First-principles data

We ran MACE-MPA-0 (machine-learned potential) on CuGaSe₂ (P4/mmm) and found that its relative energy E_rel (reference: I4̄2d structure) is 262.4 meV/atom.
We ran LDA on CuGaS₂ (P3m1) (remark: doubtful: it includes the strain energy of another functional's geometry) and found that its relative energy E_rel (reference: I4̄2d structure) is 103.1 meV/atom.
We ran non-SCC DFTB (tight binding) on rutile-type SiO₂ and found that its relative energy E_rel (reference: I4̄2d structure) is 163.1 meV/atom.
When AgGaS₂ (R3m) is calculated with GGA-PBEsol, the relative energy E_rel (reference: I4̄2d structure) is 149.5 meV/atom.
We ran r²SCAN on AgAlS₂ (R3m) (remark: doubtful: it includes the strain energy of another functional's geometry) and found that its relative energy E_rel (reference: I4̄2d structure) is 89.83 meV/atom.
We ran LDA on CuInSe₂ (I4₁/amd) (remark: doubtful: it includes the strain energy of another functional's geometry) and found that its relative energy E_rel (reference: I4̄2d structure) is 167.1 meV/atom.
We ran r2SCAN+D3(BJ) on AgInSe₂ (I4₁/amd) (remark: doubtful: it includes the strain energy of another functional's geometry) and found that its relative energy E_rel (reference: I4̄2d structure) is 53.86 meV/atom.
When NaS₂ (P3̄m1) is calculated with vdW-DF-C09 (remark: doubtful: it includes the strain energy of another functional's geometry), the relative energy E_rel (reference: I4̄2d structure) is 753.1 meV/atom.